Computed values

compound; symmetry; case; theory; compressive true stress σ_true at 12% compressive strain [GPa]; compressive true stress σ_true at 14% compressive strain [GPa]; compressive true stress σ_true at 16% compressive strain [GPa]; compressive true stress σ_true at 18% compressive strain [GPa]; compressive true stress σ_true at 20% compressive strain [GPa]; compressive true stress σ_true at 22% compressive strain [GPa]
CdTe; F-43m; in compression along [111], other stresses relaxed; PBEsol; 5.20; 5.87; 6.45; 7.01; 7.46; 7.88